Computed values

bare a-Al2O3 surface, surface Al atom (bonded to 4 O; 2.4 Å below the adsorbate-free surface's top heavy atom) beside reacted HfCl4 (split into Cl3Hf (on Al and O) and Cl (on Al)), adsorbed at an areal density of 0.90/nm²; PBEsol ΔSCF on r²SCAN+rVV10 geometries (remark: its lab check passed, but had no case like this; one small patch, and a learned potential made the glass; other products may be lower); ΔE_B(Al 2p3/2) relative to the substrate line: 0.41 eV
bare NiAl (110) substrate, surface Al atom (bonded to 6 Ni and 3 Al, and to Cl of the adsorbate; 0.1 Å above the adsorbate-free surface's top heavy atom; one of 4 alike) beside intact adsorbed TiCl4, adsorbed at an areal density of 1.08/nm²; RPBE ΔSCF on r²SCAN+rVV10 geometries (remark: its lab check passed, but had no case like this); ΔE_B(Al 2p3/2) relative to the substrate line: 0.39 eV
low-cristobalite SiO2 (101) facet terminated by single silanols at 4.9/nm², Al atom (bonded to C, and to O of the surface) of intact adsorbed AlMe, adsorbed at an areal density of 0.61/nm²; HSE06 ΔSCF on r²SCAN+rVV10 geometries (remark: not checked against measurements); core-level Al 2p3/2 binding-energy shift (relative to Al bonded to C in gaseous AlMe): -2.24 eV
bare AlN (10-10) substrate, surface Al atom (bonded to 3 N, and to C of the adsorbate; 0.1 Å above the adsorbate-free surface's top heavy atom; one of 2 alike) beside reacted GaMe3 (split into CH3Ga (on Al and N) and 2 × CH3 (on Al)), adsorbed at an areal density of 1.08/nm²; r²SCAN ΔSCF on r²SCAN+rVV10 geometries (remark: its lab check passed, but had no case like this; other products may be lower); ΔE_B(Al 2p3/2) relative to the substrate line: -0.04 eV; initial-state component of the Al 2p3/2 binding energy shift with respect to the substrate line: -0.15 eV; core-hole screening contribution to the Al 2p3/2 BE shift relative to the substrate signal: 0.11 eV
pristine ruthenium (0001) substrate, Al atom (bonded to 3 C, and to 3 Ru of the surface) of intact adsorbed AlEt3, adsorbed at an areal density of 0.99/nm²; RPBE ΔSCF on r²SCAN+rVV10 geometries (remark: not checked against measurements; partly dissociated, with a bond stretched by over 18%); core-level Al 2p3/2 binding-energy shift (relative to Al bonded to 3 C in gaseous AlEt3, after adding the adsorbate-free surface's work function): -1.25 eV
β-Si3N4(0001) slab terminated by 6.0 NH2 and 6.0 NH per square nanometer of surface, Al atom (in AlCl2; bonded to 2 Cl, and to 3 N of the surface) of the adsorbed product of the step N-H* + AlCl3 → N-AlCl2* + HCl, adsorbed at an areal density of 0.67/nm²; r²SCAN ΔSCF on r²SCAN+rVV10 geometries (remark: not checked against measurements; the product may have lower forms); Al 2p3/2 binding energy shift relative to Al bonded to 3 Cl in gas-phase AlCl3: -4.24 eV; initial-state part of BE(Al 2p3/2) − BE(2p3/2 of Al bonded to 3 Cl in AlCl3 gas): -2.78 eV; final-state contribution to the Al 2p3/2 core-level shift relative to Al bonded to 3 Cl in gas-phase AlCl3: -1.46 eV
bare RuAl(110), surface Al atom (bonded to 6 Ru and Al, and to F of the adsorbate; 0.2 Å above the adsorbate-free surface's top heavy atom; one of 2 alike) beside intact adsorbed WF6, coverage 1.00 per nm²; r²SCAN ΔSCF on r²SCAN+rVV10 geometries (remark: its lab check passed, but had no case like this; partly dissociated, with a bond stretched by over 18%; at best metastable, as a reacted form is lower); ΔE_B(Al 2p3/2) relative to the substrate line: 0.80 eV; initial-state component of the Al 2p3/2 binding energy shift with respect to the substrate line: 0.87 eV; core-hole screening contribution to the Al 2p3/2 BE shift relative to the substrate signal: -0.07 eV
gaseous aluminium monochloride (AlCl), Al atom (bonded to Cl), one molecule in free space; RPBE ΔSCF on r²SCAN+rVV10 geometries (remark: its lab check passed, but lacked some of these elements); Al 2p3/2 binding energy shift relative to Al bonded to 3 Cl in gas-phase AlCl3: -0.57 eV
Si0.5Ge0.5(100)-(2×1), with one H on each dimer atom, Al atom (in C5H13AlO; bonded to O and 2 C, and to Ge of the surface) of reacted AlMe2(OiPr) (inserted into a surface Ge-Si bond), coverage 0.82 per nm²; r²SCAN ΔSCF on r²SCAN+rVV10 geometries (remark: not checked against measurements; one random arrangement of the alloy; other products may be lower); Al 2p3/2 XPS chemical shift with respect to Al bound to O and 2 C in gas-phase dimethylaluminium isopropoxide: -1.91 eV; initial-state part of the Al 2p3/2 shift (relative to Al bonded to O and 2 C in gaseous AlMe2(OiPr)): 0.26 eV; final-state (screening) part of the Al 2p3/2 shift (relative to Al bonded to O and 2 C in gaseous AlMe2(OiPr)): -2.17 eV
dimerized Si(100) (2×1) with a monolayer of F, one on each dimer atom, Al atom (in CH3AlCl; bonded to C and Cl, and to 2 F of the surface) of reacted AlMe2Cl (split into CH3AlClF (with F from the slab, on F) and CH3 (on Si)), adsorbed at an areal density of 0.85/nm²; r²SCAN ΔSCF on r²SCAN+rVV10 geometries (remark: not checked against measurements; other products may be lower); chemical shift of the aluminum 2p3/2 binding energy relative to aluminum bound to 2 C and Cl in vapour-phase dimethylaluminium chloride: 0.39 eV; initial-state part of the Al 2p3/2 shift (relative to Al bonded to 2 C and Cl in gaseous AlMe2Cl): 1.67 eV; final-state (screening) part of the Al 2p3/2 shift (relative to Al bonded to 2 C and Cl in gaseous AlMe2Cl): -1.28 eV